According to r²SCAN+rVV10, bilayer ScOBr (remark: this method failed a lab check: normal stiffness) has an interfacial normal stiffness of 38.7 GPa/nm.

According to r²SCAN+rVV10, bilayer TcTe₂ has an interfacial normal stiffness of 48.4 GPa/nm, an interlayer shear force constant per unit area of 14.4 GPa/nm and an interlayer gap between outermost atomic planes of 2.93 Å.

According to r²SCAN+rVV10, bilayer CaB₂Se₆ has an interfacial normal stiffness of 106 GPa/nm, an interlayer shear force constant per unit area of 14.7 GPa/nm and an interlayer gap between outermost atomic planes of 2.06 Å.

At the r²SCAN+rVV10 level, bilayer TaSe₂Cl₂ shows an interfacial normal stiffness of 43.6 GPa/nm, an interlayer shear force constant per unit area of 12.2 GPa/nm and an interlayer gap between outermost atomic planes of 2.23 Å.

According to r²SCAN+rVV10, bilayer SiTe₂ has an interfacial normal stiffness of 46.3 GPa/nm, an interlayer shear force constant per unit area of 12.2 GPa/nm and an interlayer gap between outermost atomic planes of 3.55 Å.

According to r²SCAN+rVV10, bilayer TaFe₂Te₃ has an interfacial normal stiffness of 54.1 GPa/nm, an interlayer shear force constant per unit area of 15.3 GPa/nm and an interlayer gap between outermost atomic planes of 3.19 Å.

According to r²SCAN+rVV10, bilayer BiOBr (remark: this method failed a lab check: normal stiffness) has an interfacial normal stiffness of 40.4 GPa/nm.

At the r²SCAN+rVV10 level, bilayer ZrSiTe shows an interfacial normal stiffness of 38.8 GPa/nm, an interlayer shear force constant per unit area of 38.2 GPa/nm and an interlayer gap between outermost atomic planes of 2.96 Å.

According to r²SCAN+rVV10, bilayer InSe has an interfacial normal stiffness of 39.6 GPa/nm, an interlayer shear force constant per unit area of 12.4 GPa/nm and an interlayer gap between outermost atomic planes of 3.11 Å.

According to r²SCAN+rVV10, bilayer MnCl₂ (remark: this method failed a lab check: normal stiffness) has an interfacial normal stiffness of 44.2 GPa/nm.

According to r²SCAN+rVV10, bilayer MoCu₂S₄ has an interfacial normal stiffness of 53.8 GPa/nm, an interlayer shear force constant per unit area of 18.4 GPa/nm and an interlayer gap between outermost atomic planes of 2.61 Å.

According to r²SCAN+rVV10, bilayer NbOBr₂ (remark: this method failed a lab check: normal stiffness) has an interfacial normal stiffness of 40.7 GPa/nm.

At the r²SCAN+rVV10 level, bilayer AlO(OH) (remark: this method failed a lab check: normal stiffness) shows an interfacial normal stiffness of 243 GPa/nm.

According to r²SCAN+rVV10, bilayer Sb₂TeSe₂ has an interfacial normal stiffness of 39.5 GPa/nm, an interlayer shear force constant per unit area of 16.1 GPa/nm and an interlayer gap between outermost atomic planes of 2.98 Å.

According to r²SCAN+rVV10, bilayer PtSe2 has an interfacial normal stiffness of 40.0 GPa/nm, an interlayer shear force constant per unit area of 36.0 GPa/nm and an interlayer gap between outermost atomic planes of 2.80 Å.

According to r²SCAN+rVV10, bilayer Nb₃SiTe₆ has an interfacial normal stiffness of 62.5 GPa/nm, an interlayer shear force constant per unit area of 17.7 GPa/nm and an interlayer gap between outermost atomic planes of 3.28 Å.

At the r²SCAN+rVV10 level, bilayer MoMnTeO₆ (remark: this method failed a lab check: normal stiffness) shows an interfacial normal stiffness of 115 GPa/nm.

According to r²SCAN+rVV10, bilayer TaOI₂ (remark: this method failed a lab check: normal stiffness) has an interfacial normal stiffness of 39.5 GPa/nm.